| Compound | Case | Functional | Remark | Result |
|---|---|---|---|---|
| magnesium on the gallium site with added hydrogen near the interface of a-SiO2 on a-InGaZnO4 | 2.7 Å into the amorphous InGaZnO4 from interface 1 | TASK | one site in one model; one charge is only metastable; the glass itself may hold the carrier; involves a charge at which the stack's own anions bond to each other; the same calculation in HSE06 missed its lab check | (+2/+1) charge transition level above the VBM of amorphous InGaZnO4 -0.06 eV; (+2/0) charge transition level above the VBM of amorphous InGaZnO4 -0.27 eV |
| O interstitial near the amorphous HfO2/amorphous InGaZnO4 interface | 3.2 Å into the amorphous HfO2 from interface 2, bonded to 1 Hf + 1 O at charge +2, bonded to 1 Ga + 2 In + 1 Zn at charge -2 | HSE | one site in one model; one charge is only metastable; the defect moves or rebonds away from this site; its depth differs with its charge; this method missed its lab check | (0/-1) charge transition level above the VBM of amorphous InGaZnO4 2.77 eV; trap depth below the conduction band of amorphous InGaZnO4, 0/-1 transition -0.14 eV; (0/-1) charge transition level above the VBM of amorphous HfO2 2.26 eV; trap depth below the conduction band of amorphous HfO2, 0/-1 transition 3.29 eV |
| an Al vacancy with added 2 H near the interface of amorphous Al2O3 on amorphous InGaZnO4 | 1.8 Å into the amorphous Al2O3 from interface 1 | HSE | one site in one model; the glass itself may hold the carrier; this method missed its lab check | (+1/0) charge transition level above the VBM of amorphous InGaZnO4 0.70 eV; (0/-1) charge transition level above the VBM of amorphous InGaZnO4 0.82 eV |